Calculated properties

With DFT-PBEsol, we obtain for In5AgNa [P4/mmm, tetragonal] a formation energy of -0.06 eV atom⁻¹.
Calculations on Bi3Sr [I4/mmm, tetragonal] (wavelength: 555, thickness: 10) with r²SCAN, for the best-conducting or the mean polarisation yield an energy of the first plasmon for the polarisation of highest conductivity or averaged over polarisations of 12.90 eV.
Calculations on Au3TeI [P2_1/m, monoclinic] with r²SCAN+rVV10 yield a formation energy of 0.04 eV atom⁻¹.
Calculations on Sn2PdNiMg [P3m1, trigonal] with DFT-r2SCAN yield a D_calc of 7.65 g/cm^3, an E_hull (compound itself excluded from the hull) of 46 meV atom⁻¹, a crystal binding energy relative to isolated atoms of 3.77 eV atom⁻¹ and a density of states at the Fermi level of 0.21 per eV per atom.